DFT results

According to r2SCAN+rVV10, Li2IrTeSe5 [P21/m, No. 11] has a magnetic moment per atom of 0.0 μ_B/atom.

According to r2SCAN meta-GGA, YIn3O3 [P3m1, No. 156] has a magnetic moment per atom of 0.0 μ_B/atom.